ScAuGe in P63mc, hexagonal was studied in r²SCAN, where its Sc 3d orbital occupancy per atom equals 1.9, its centroid of the occupied Sc 3d PDOS (EF = 0) equals -3.10 eV, its Au 5d orbital occupancy per atom equals 9.5, its centroid of the occupied Au 5d PDOS (EF = 0) equals -6.21 eV, its Ge 4s orbital occupancy per atom equals 1.5 and its centroid of the occupied Ge 4s PDOS (EF = 0) equals -9.83 eV.
Within r²SCAN, SrRhGa2 in Pnma, orthorhombic is found to have a Vzz at the Sr nucleus of 5.41 ×10²¹ V/m², an electric field gradient asymmetry η at the strontium nucleus of 0.82, an abs(CQ) for Sr of 39.9 MHz, a highest NQR transition frequency for Sr of 6.27 MHz, a Vzz at the Rh nucleus of -4.12 ×10²¹ V/m² and an electric field gradient asymmetry η at the rhodium nucleus of 0.60.
Within r²SCAN, MoCr2C in Cmcm, orthorhombic is found to have a colour parameter L* of 82, a CIE a* of 1, a b* of 2 and a CIE 1976 a,b chroma of 2.
Tl2Ag2ThS4 in C2/m, monoclinic was studied in r²SCAN+rVV10, where its electron effective mass at 21° from the c axis equals 0.22 mₑ, its me*[010] equals 0.37 mₑ and its me* (13° from [101]) equals 0.68 mₑ.
Rb2IrAgH6 in P-3m1, trigonal was studied in r²SCAN, where its n-type DOS effective mass equals 1.9 mₑ, its effective density of states in the conduction band at 300 K equals 6.6e+19 cm^-3, its spacing of the two lowest CBs equals 0.57 eV, its valence-band hole effective mass equals 12 mₑ, its effective hole mass for density of states calculations equals 29 mₑ and its valence band effective density of states Nv at 300 K equals 3.8e+21 cm^-3.
Within r²SCAN, Ta3Nb2W in Imma, orthorhombic is found to have a formation energy per atom of -0.03 eV atom⁻¹.
Within r²SCAN, CaIn6Sn2 in P-3m1, trigonal is found to have an In 5s orbital occupancy per atom of 1.3, a centroid of the occupied In 5s PDOS (EF = 0) of -4.70 eV, an In 5p orbital occupancy per atom of 1.8, a centroid of the occupied In 5p PDOS (EF = 0) of -3.53 eV, a Sn 5s orbital occupancy per atom of 1.5 and a centroid of the occupied Sn 5s PDOS (EF = 0) of -6.93 eV.
Ba2Pd3PtAs4 in P-4m2, tetragonal was studied in HSE, where its theoretical band gap equals 0.00 eV.